DFT results

Ti$_{4}$PAsBiSb (P2/m), +3% (001) biaxial strain, out-of-plane dimension fixed; LAK; DOS within ~0.2 eV of E$_{F}$: 0.636 states/eV per atom
IrNiSn4 (P4/mmm); BEEF-vdW; formation energy from the elements: -0.19 eV atom⁻¹
LaAgZn$_{2}$ (R3m); r²SCAN; DOS within ~0.2 eV of E$_{F}$: 0.813 states/eV per atom; average Fermi velocity: 3.766 10⁵ m/s; direction-averaged Drude plasma frequency: 4.493 eV; Drude ħω_p (ab-plane component): 5.164 eV; unscreened plasma frequency along c: 2.691 eV; direction-averaged ρλ: 12.83 10⁻¹⁶ Ω m²
WRu2Ir (Cmcm); GGA-PBEsol (remark: without LO-TO splitting); highest-frequency Γ mode without LO–TO splitting: 248 cm^-1
La$_{3}$In$_{2}$ (Immm), -3.6% (010) biaxial strain, out-of-plane dimension fixed; BLYP (remark: doubtful: it relaxed to a cell whose proportions differ from the given one's by over 8%); DOS within ~0.2 eV of E$_{F}$: 1.118 states/eV per atom; E$_{strain}$: 25.28 meV per atom; average in-plane stress (tensile positive): -3.474 GPa
ordered Sn$_{0.125}$Si$_{0.875}$ (Cm); HSE; calculated bandgap: 0.83 eV
SnGe4C (I-4m2); DFT-LDA (remark: doubtful: the cell is unstable against strain in DFT); elastic stiffness constant C$_{44}$: 58.74 GPa; Poisson's ratio ν$_{H}$ in the Hill approximation: 0.290; H$_{V}$ (empirical estimate): 6.268 GPa; speed of sound (longitudinal, polycrystalline): 4.846 km/s; shear sound speed (polycrystalline): 2.636 km/s; Debye temperature Θ$_{D}$ from the average sound velocity: 325.2 K
Rb$_{2}$SrMgBi$_{2}$ (P-4m2); DFT-LDA (remark: without LO-TO splitting); highest-frequency Γ mode without LO–TO splitting: 188 cm^-1